Simulation summary

| Compound | Symmetry | System | Method | Remark | Result |
|---|---|---|---|---|---|
| thenardite (Na2SO4) | - | +1.5% equibiaxial strain in (001) | GGA-PBEsol | doubtful | hole effective mass mh* harmonically averaged over directions 5.868 m0 |
| GeS | - | nanosheet | PBE+SOC | doubtful: it relaxed to a cell whose proportions differ from the given one's by over 8% | hole effective mass mh* harmonically averaged over directions 0.371 m0 |
| monoclinic ZnSnS2 | Cm | - | LDA | - | hole effective mass mh* harmonically averaged over directions 0.321 m0 |
| trigonal AlGaInN3 | P3m1 | - | r²SCAN | doubtful | hole effective mass mh* harmonically averaged over directions 0.461 m0 |
| β-quartz GeO2 | - | - | GGA-PBEsol | doubtful | hole effective mass mh* harmonically averaged over directions 3.486 m0 |
| orthorhombic Sn2Cs2Cl3I3 | Pmmm | - | GGA-PBE | - | hole effective mass mh* harmonically averaged over directions 0.059 m0 |
| tetragonal Al2Ga2PAs3 | P-4m2 | +1% equibiaxial strain in (001) | r²SCAN | - | hole effective mass mh* harmonically averaged over directions 0.273 m0; energy relative to the unstrained structure 1.789 meV per atom; average in-plane stress (tensile positive) 1.254 GPa |
| tetragonal TiZrSr2O6 | I4/m | -1.5% equibiaxial strain in (110) | GGA-PBE | doubtful | hole effective mass mh* harmonically averaged over directions 1.984 m0 |